Computed values

gas-phase DEA reaction TeO₂Cl + e⁻ → TeO₂⁻ + Cl by B2GP-PLYP-D3(BJ)//ωB97X-D3(BJ) (remark: not checked against measurements) => thermochemical threshold Eth(0 K) -1.25 eV
Si(110), with one H on each top Si atom, etch step (*Si)(*SiH)2SiBr + HF(g) → (*Si)(*SiH)SiBrF + *SiH2 (HF breaking the Si-Si chain bond), 1.25 nm² cell by r2SCAN+rVV10 (remark: this method missed its lab check on barriers) => activation barrier relative to the adsorbed reactants 2.23 eV, transition state energy ETS referenced to the free reactants 1.99 eV, Ea,rev 1.67 eV
4H-carborundum, O in an interstitial position (Oᵢ), net spin moment: 1 μB for charge +1, 0 μB for charge 0, metastable defect configuration for charge 0 by DD-r2SCAN + one-dimensional multiphonon theory with HSE06 coupling (remark: from an extrapolated curve; such values missed their lab check badly, and real capture can be far faster) => direct multiphonon hole capture cross-section at room temperature, charge state 0 3.6e-16 cm²
a-InZnO (In:Zn = 1:3), O atom (bonded to 2 In and 2 Zn; 2.99 Å from the defect) at interstitial H (charge -1; as H on metal; nearest metals Zn at 1.7 Å, Zn at 1.7 Å, Zn at 2.6 Å, Zn at 2.6 Å and Zn at 2.7 Å) by HSE06 on r2SCAN geometries (remark: such values missed their lab check; a learned potential made the glass; usually not the lowest form at this charge) => electric quadrupole coupling constant C_Q of the O-17 nucleus -2.90 MHz